Simulation summary

AlN in P63mc, brittle cleavage along a (10-10) sheet of Fe solutes occupying Al lattice sites, hexagonal wurtzite, iron sheet concentration 1.62 atoms per nm² or 1 for every 4 primitive 2D cells, uncharged cell, split between atomic planes spaced 1.79 Å, each surface exposing both Al and N | r2SCAN (remark: not checked against measurements; may depend on the slab's thickness) | E_seg per Fe atom (bulk → relaxed cleavage surface, negative values weaken cohesion) -0.59 eV | relative change in relaxed work of separation with respect to the pure crystal -3.2 % | relaxed work of separation W_sep (both surfaces combined) 4.69 J/m²
TiN in Fm-3m, brittle cleavage along a (100) sheet of Fe solutes occupying Ti lattice sites, 2.79 Fe/nm² (1 per 4 in-plane primitive cells), charge-neutral cell, cleaved between planes 2.12 Å apart, Ti and N in the outermost layer of both faces | PBEsol on rescaled r²SCAN geometries (remark: not checked against measurements) | E_seg per Fe atom (bulk → relaxed cleavage surface, negative values weaken cohesion) -0.20 eV | relative change in relaxed work of separation with respect to the pure crystal -3.0 % | relaxed work of separation W_sep (both surfaces combined) 2.89 J/m²